DFT results

crystal; symmetry; system; theory; remark; result
ScInGaN3; C2; Sc_{In}^× center (site 1 of 2), 36 atoms per supercell, pure elements as reference; PBEsol; -; formation energy -4.4 eV
Bi3Te2S; P-3m1; Br_{Te} center (6-fold site), 1 in every 12 substituted; GAM; doubtful: it includes the strain energy of another functional's geometry; substitution energy -0.8 eV
PdAu8; I4/mmm; -; PET-MAD-S 1.6 (machine-learned potential); -; volume 17 Å³/atom
In4Ga4As3Sb5; Pmm2; S substituting for As (site 3 of 3), 1 in 6; HSE06; -; theoretical gap between filled and empty levels 0.000 eV